Calculated properties

rutile TiO2 (P42/mnm), Cu on Ti's site, net spin 4 μB at charge +1 and 3 μB at charge 0
functional: HISS
remark: the same atoms are lower as another defect; a real capture probably passes through an excited state; depends on the cell's size; the host also self-traps holes; from an extrapolated curve; such barriers missed their lab check, and real ones can be far lower
hole capture barrier E_b (classical, CCD, initial charge state q = 0): 0.05 eV
Marcus activation energy for hole capture by the defect in charge state 0: 0.03 eV

gaseous CO, name: carbon monoxide
functional: binary-encounter-Bethe (BEB) theory on G0W0 levels//ωB97X-D3(BJ)
remark: this method missed its lab check
total electron-impact ionization cross section at the peak: 2.76 Å²

α-aluminium oxide (R-3c, rhombohedral), Na(Al), charge +1, spin 3/2, about C3 symmetry, nucleus: Na with 6 O at 2.12 to 2.23 Å, part of the defect, 2.12 Å from the atom with the most spin
functional: hybrid DFT (HSE06)
remark: the ground state is unsure; the isotropic part lacks core polarization
²³Na isotropic hyperfine coupling constant: 11.5 MHz
²³Na dipolar hyperfine coupling T (A∥ = a_iso + 2T): -0.99 MHz

polar orthorhombic HfO2 (No. 29) with La on 6.25% of cation sites, filling adjacent cation planes perpendicular to the b axis one after another, and compensating vacancies on 1.56% of O sites, Hf30La2O63 periodic cell, no epitaxial constraint, relaxed lattice
functional: HSE06 on r2SCAN+rVV10 geometries
remark: not checked against measurements
calculated band gap (counting any defect levels): 5.06 eV

N_O with added H near the a-Al2O3/a-InGaZn4O7 interface, 6.4 Å into the a-InGaZn4O7 from interface 1
functional: TASK
remark: one site in one model; one charge is only metastable; the glass itself may hold the carrier; includes a wider rearrangement of the stack; the same calculation in HSE06 missed its lab check
(+5/+4) charge transition level above the VBM of amorphous InGaZn4O7: -0.32 eV

a-HfO2/a-Al2O3 interface with a nearby oxygen vacancy, z = 5.5 Å into a-HfO2 (z = 0 at interface 1), bonding neighbors: 3 Hf
functional: DFT (r2SCAN)
remark: one site in one model; not converged with the cell's size; a lower structure may be missing; the same calculation in HSE06 missed its lab check
Hubbard U of the defect level, U_eff, with q = +1 as the middle charge state: -0.44 eV

amorphous In-Ga oxide (In:Ga = 2:1), H atom (of a hydroxyl; nearest O at 1.006 and 1.50 Å; its O has In at 2.15 Å (which has 5 O), In at 2.18 Å (7 O), In at 2.32 Å (5 O)) at interstitial H (charge -1; as a hydroxyl; nearest metals Ga at 2.4 Å, In at 2.5 Å, In at 2.7 Å, In at 2.7 Å and In at 2.8 Å)
functional: LAK on r2SCAN geometries
remark: such values missed their lab check, which had only other elements; a learned potential made the glass; metals trap two of the electrons, and in HSE06 such forms are almost never as stable as charge +1
C_Q (e²qQ/h) of ²H: 0.163 MHz
asymmetry parameter of the nuclear quadrupole interaction: 0.03

thermal ALD of NiSi on Ni/Si-terminated NiSi(010) (axes b < a < c) from Ni(acac)2, then Si2Cl6, then H2, doses: 10 Pa for 2 s then 100 Pa for 10 s then 100 Pa for 10 s, with 5 s purges, acac: acetylacetonate
functional: a mean-field microkinetic model on rev-vdW-DF2 (worse than guessing on published processes)
remark: this model missed its lab check; the precursor already loosens a ligand as it lands; the model has no sink for the precursor's carbon, so any that stays limits growth; saturation is unsure, as dense layers rebuild the surface; no growth of NiSi, with solid SiO2 favoured; that may be false, as this functional puts deposition too far uphill; the cycles swing, perhaps falsely, and their mean is taken
net growth per cycle (GPC) of Ni at 400 °C: 0.11 atoms/nm²
net growth per cycle (GPC) of Si at 400 °C: 0.11 atoms/nm²